{"compound": "the reaction Al(N(CH3)2)2I* → Al(N(CH3)2)2* + I* on Al/Sc-terminated Al3Sc(111)", "method": "harmonic transition-state theory on r²SCAN+rVV10//rev-vdW-DF2", "remark": "the same calculation in rev-vdW-DF2 missed its lab check on barriers; no saddle, as the path falls straight to the products", "log10 of the reverse rate constant in s⁻¹ at 300 °C, per site at unit coverages": 9.6, "log10 of the reactive sticking probability at 300 °C": 0.0}
{"compound": "interstitial Al impurity in carbon-doped silicon oxide (SiCOH) with 2 CH3 per 3 Si", "system": "charge +1, Fermi level at mid-gap, mean over cells' lowest sites", "method": "HSE06 on r²SCAN geometries", "remark": "not checked against measurements; the glass is a bond-switching model", "E_sol vs. isolated Al atom [eV]": -2.80}
{"compound": "reaction Cu(iPr-amd)* + H* → Cu* + HiPr-amd* on Al-terminated θ-CuAl2(001)", "system": "HiPr-amd: N,N'-diisopropylacetamidine, iPr-amd: N,N'-diisopropylacetamidinate", "method": "rev-vdW-DF2", "remark": "the saddle is only one stage's, and another may be higher; DFT didn't follow the whole path", "stretched Cu-N bond length in the TS geometry (bond breaking) [Å]": 2.03, "dTS(N-H), forming bond [Å]": 1.39, "modulus of the imaginary harmonic frequency of the transition structure on a rigid slab [cm^-1]": 1376, "q_ads(TS), net Bader charge [e]": -1.36, "E_ZPE(TS) − E_ZPE(IS) [eV]": -0.04}
{"compound": "free-standing (110) slab of tetragonal (P42/nmc) Hf0.5Zr0.5O2 with 6 cation layers", "system": "indexed on a 3.6 × 3.6 × 5.2 Å cell, Hf and Zr in alternate planes, with 4 H2O taken up on each face per 26 Å² cell", "method": "LDA on r²SCAN+rVV10 geometries", "remark": "not checked against measurements; some molecules are loosely bound and turn easily; sensitive to the arrangement of H", "absolute vacuum-level difference between the two surfaces [eV]": 0.01}
{"compound": "pristine CoSi2(111) terminated by a complete Si–Co–Si triple layer", "system": "surface Co atom (bonded to 7 Si, and to Si of the adsorbate; 0.5 Å below the adsorbate-free surface's top heavy atom) beside intact adsorbed SiF2, coverage 0.91 per nm²", "method": "r²SCAN on r²SCAN+rVV10 geometries", "atoms-in-molecules (AIM) charge on Co in the ground state [e]": -1.15, "q_Bader(Co) with the core hole (hole charge included) [e]": -0.83}
{"compound": "extra lithium atom in a borosilicate glass with four B to 15 Si atoms", "system": "charge 0, mean over cells", "method": "DFT (r2SCAN)", "remark": "not checked against measurements; the glass is a bond-switching model; charge or spin leaves the guest in some cells; a lower path may be missing", "migration barrier over 10 Å from the lowest-energy site [eV]": 1.14}
{"compound": "α-cristobalite SiO2(101) with 4.9 single Si-OH groups per nm²", "system": "reaction O-GaEt2* + H2O + H2O → O-GaEt(OH)* + C2H6 + H2O (co-reactant's ligand exchange; following O-H* + GaEt3 → O-GaEt2* + C2H6; the grafted Ga is bonded to one O and one OH of the surface), 1.63 nm² cell", "method": "transition-state theory on r²SCAN+rVV10", "remark": "this method missed its lab check on barriers", "log k (base 10, s⁻¹) referenced to the adsorbed state, T = 100 °C": -0.1, "log k (base 10, s⁻¹) referenced to the adsorbed state, T = 200 °C": 2.5, "log k (base 10, s⁻¹) referenced to the adsorbed state, T = 300 °C": 4.2, "log k (base 10, s⁻¹) referenced to the adsorbed state, T = 400 °C": 5.4}
{"compound": "theta-Al2O3", "system": "N incorporated on the O sublattice (N_O), charge 0, spin 1/2, on the O site with 3 Al at a mean 1.79 Å, about Cs symmetry, nucleus: O with 3 Al at 1.76 to 1.88 Å, 2.9 Å from the atom with the most spin", "method": "DD-PBE0 on HSE06 geometries", "isotropic hyperfine parameter a for ¹⁷O [MHz]": -4.23, "¹⁷O anisotropic HFCC A_aniso (A∥ = A_iso + 2A_aniso) [MHz]": -3.53, "oxygen-17 quadrupole coupling constant (QCC) [MHz]": 3.74, "net spin within the atom's Voronoi cell [electrons]": 0.020}
{"compound": "V_O + 2 F near the a-HfO2/a-In2O3 interface", "system": "6.5 Å into the amorphous In2O3 from interface 1", "method": "DFT (r2SCAN)", "remark": "one site in one model; a lower structure may be missing; not checked against measurements", "E_bind (>0 if bound) with respect to 2 separate F_i at 5.8 Å inside a-In2O3, EF at the a-In2O3 valence-band maximum [eV]": 0.63, "binding energy (positive if bound) relative to 2 separate atoms of interstitial F 5.8 Å into the amorphous In2O3, Fermi level at mid-gap of amorphous In2O3 [eV]": 2.15, "BE (positive if bound) vs. 2 separate interstitial F 5.8 Å into a-In2O3, EF set at the a-In2O3 CBM [eV]": 2.15}
{"compound": "reaction Si3H8* + Cl* → SiH3SiH2SiH2* + HCl* on Mo/Si-terminated tetragonal MoSi2(110)", "method": "harmonic transition-state theory on rev-vdW-DF2", "remark": "this method missed its lab check on barriers; a bond is so stretched that an adsorbate may be little more than its pieces", "log10 of the reverse rate constant in s⁻¹ at 300 °C, per site at unit coverages": 12.1}
{"compound": "Ti substituting for Si at the metastable form of the coincidence interface of C54 TiSi2(001) with N-terminated wurtzite AlN(000-1)", "system": "substituting for Si 1.0 Å from the interface plane, one antisite atom per 0.79 nm², matched at 4:9 surface cells, rotated by 0.1°, AlN strained by 2.5% and 1.9%, with a the shortest axis and c the longest", "method": "DFT (r2SCAN)", "remark": "not checked against measurements; an idealized interface, with no sites tried inside the AlN; the clean interface may be only metastable", "solute segregation energy, referenced to a substitutional site in bulk TiSi2 (negative values favour segregation) [eV]": -1.70}
{"compound": "amorphous In-Zn oxide (In:Zn = 1:3)", "system": "Zn atom (bonded to 4 O at 1.98 to 2.13 Å), defect-free, quenched sample 4", "method": "r²SCAN with semicore states", "remark": "such values missed their lab check; a learned potential made the glass", "⁶⁷Zn quadrupole coupling constant (C_Q) [MHz]": -18.6}
{"compound": "baddeleyite-type HfO2", "system": "Sc incorporated on the Hf sublattice (Sc_Hf), charge 0, spin 1/2, about C1 symmetry, nucleus: Hf with 7 O at 2.03 to 2.21 Å, 2.14 Å from the atom with the most spin", "method": "PBEsol on HSE06 geometries", "remark": "a lower, rearranged state exists", "net spin within the atom's Voronoi cell [electrons]": -0.010}
{"compound": "amorphous phase of In-Ga-Zn-O with 3:2:1 cation stoichiometry", "system": "In atom (neighbours O at 2.11, 2.14, 2.15, 2.16 and 2.18 Å; nearest metal Zn at 3.08 Å; 2.1 Å from the defect) at an O vacancy (charge +1; the missing O was bonded to 2 In and 1 Ga; nearest metals In at 1.8 Å, In at 2.1 Å, Ga at 2.3 Å, In at 3.0 Å and Ga at 3.4 Å)", "method": "HSE06 on r²SCAN geometries", "remark": "a learned potential made the glass; it may ionize in a larger cell; this form is never the stable one in HSE06", "spin-up minus spin-down s-electron count in the atomic PAW sphere [electrons]": 0.009, "p component of the local spin magnetization in the PAW sphere [electrons]": 0.009, "spin-up minus spin-down d occupation in the atom's PAW sphere [electrons]": 0.006}
{"compound": "wz-GaN:Mg,Si with 12.5% Mg and 12.5% Si as percentages of all cation sites", "system": "stress-free, one quasi-random Ga36Mg6Si6N48 cell", "method": "DFT (r2SCAN)", "remark": "the same calculation in r2SCAN+rVV10 missed its lab check", "ε∞,⊥": 5.11, "optical dielectric constant along the c-axis": 5.28}
{"compound": "anatase TiO2 supercell of 8 formula units with 1 Ti replaced by Gd and 1 H added interstitially", "system": "lowest arrangement found, stress-free, space group P1, the ideal anatase cell's axes a ≤ b", "method": "DFT (PBEsol)", "remark": "not checked against measurements", "unit-cell edge length a [Å]": 3.758, "unit-cell dimension b [Å]": 3.781, "unit-cell dimension c [Å]": 10.183, "cell volume per formula unit [Å³]": 36.17, "max. cell-angle deviation from 90° [deg]": 1.1}